First-principles data

Task: estimate the r2SCAN+rVV10 result for Mg-Ta co-doped h-BN-like AlN (25% Mg, 12.5% Ta of cation sites), constrained to be planar (relaxed lattice parameters and positions (zero stress), one Al30Mg12Ta6N48 SQS, no configurational averaging).
Answer: effective CN of N 4.6 and average length of bonds to N 1.995 Å

Task: estimate the r2SCAN+rVV10 result for wurtzite AlN with Ca on 16.7% of the cation sites and Sn on 16.7% of the cation sites (stress-free, one quasi-random Al32Ca8Sn8N48 cell).
Answer: effective CN of N 3.5 and average length of bonds to N 1.945 Å

Q: What does r2SCAN+rVV10 give for Ca/Si co-substituted wurtzite GaN with cation-site fractions of 12.5% Ca and 12.5% Si (relaxed lattice parameters and positions (zero stress), one Ga36Ca6Si6N48 SQS, no configurational averaging)?
A: The effective CN of N is 3.5 and the average length of bonds to N is 1.916 Å.

Task: estimate the r2SCAN+rVV10 result for wurtzite AlN with Mg on 25% of the cation sites and Ta on 12.5% of the cation sites ((0001) film at 0% biaxial strain, one quasi-random Al30Mg12Ta6N48 cell).
Answer: effective CN of N 3.8 and average length of bonds to N 1.932 Å